Formula  System  Functional  Remark  Result
initially unpassivated NiAl(110) with nitrogen adsorbed to an areal density of 4.3 atoms/nm²  removal of one surface atom as Ni(g), 0.92 nm² cell  RPBE//r2SCAN+rVV10  not checked against measurements; a rebuilt layer, which a real surface needn't reach; an upper bound  E_removal (easiest site found, any ligands from the surface) 4.83 eV
Ti(NMe2)4 adsorbed on β-Si3N4(0001) with 6.0 OH and 6.0 NH per nm²  coverage 0.67 per nm², intact  rev-vdW-DF2//r2SCAN+rVV10  not checked against measurements; the surface is metastable, as it has a lower form; at best metastable, as a reacted form is lower in r2SCAN+rVV10  adsorption energy (negative if bound) -0.83 eV